Simulation summary

Cd₂S₂TeZn (Imm2)
functional: HSE06
average electron effective mass: 0.15 m_0

CaMg₆N₆Sr₂ (P-31m)
functional: PBEsol
average electron effective mass: 0.20 m_0

AlBiCd₂O₆ (R3)
functional: HSE06
average electron effective mass: 0.25 m_0

Cd₂HgS₄Zn (Amm2)
functional: r2SCAN
average electron effective mass: 0.13 m_0

AsGa₂InP₂ (P1)
functional: r2SCAN
average electron effective mass: 0.09 m_0

Al₂CuLiO₄ (R-3m), SL with (m, n) = (1, 1)
functional: r2SCAN
average electron effective mass: 0.57 m_0

Al₂As₂Ca (R-3m)
functional: r2SCAN
average electron effective mass: 0.34 m_0

C₃N₆Y₂ (C2/m)
functional: PBEsol
average electron effective mass: 0.78 m_0

CuCdAlSe3 (Cm)
functional: TASK
average electron effective mass: 0.17 m_0

Cd₃MgSeTe₃ (R3m)
functional: LDA
average electron effective mass: 0.06 m_0

C₅GeSi₄ (I-4m2)
functional: optB88-vdW
remark: doubtful
average electron effective mass: 0.30 m_0

BaMgSbH (P3m1)
functional: LDA
average electron effective mass: 0.29 m_0

Br₂CdCl₂Cs₂ (I4/mmm)
functional: SOGGA
average electron effective mass: 0.45 m_0

Cs2SnCl3Br (I4mm)
functional: HSE06
average electron effective mass: 0.28 m_0

Pt₂S₂Se₄Zr (C2/m)
functional: r2SCAN+rVV10
average electron effective mass: 0.87 m_0

AgCuZnSiTe2Se2 (P1)
functional: PBEsol
average electron effective mass: 0.08 m_0

CdCu₂S₂Se₂Ti (C2)
functional: r2SCAN
average electron effective mass: 0.87 m_0

Ba₂H₂Se (I4/mmm)
functional: TASK
average electron effective mass: 0.55 m_0

GaO₂Rb (I-42d)
functional: N12
average electron effective mass: 0.38 m_0

K₆OTe₂ (Fm-3m)
functional: r2SCAN
average electron effective mass: 0.34 m_0

GaLi₂Te₄Tl (I-4)
functional: r2SCAN
remark: doubtful
average electron effective mass: 0.49 m_0

Al₂BGa₃P₆ (P3m1)
functional: LDA
average electron effective mass: 0.24 m_0

HSe₂Y (P2₁/m)
functional: r2SCAN+D3(BJ)
average electron effective mass: 1.09 m_0

Cd₅Se₂Te₄Zn (P3m1)
functional: r2SCAN
average electron effective mass: 0.10 m_0